First-principles data

r2SCAN+rVV10 run on W3O3I5 [P21/c, monoclinic], spin-restricted finished: cell volume per atom = 28.0 Å3/atom
r2SCAN run on Mo3CrRh11Pt [Amm2, orthorhombic] finished: cell volume per atom = 14.0 Å3/atom